Task: estimate the r2SCAN+rVV10 fit to orders, Monte Carlo result for MnNBr [Pmmn].
Answer: T<sub>ord</sub> (fit to magnetic orders) 199 K

Q: What does r2SCAN+rVV10 fit to orders, Monte Carlo give for CrTeI [R3m]?
A: The T<sub>ord</sub> (fit to magnetic orders) is 196 K.

Task: estimate the r2SCAN+rVV10 fit to orders, Monte Carlo result for Cr2Se2IBr [Pmm2] (remark: from a model that lacks a coupling along its rows).
Answer: T<sub>ord</sub> (fit to magnetic orders) 209 K

Task: estimate the r2SCAN+rVV10 fit to orders, Monte Carlo result for chromium thiobromide (CrSBr) [Pmmn].
Answer: T<sub>ord</sub> (fit to magnetic orders) 172 K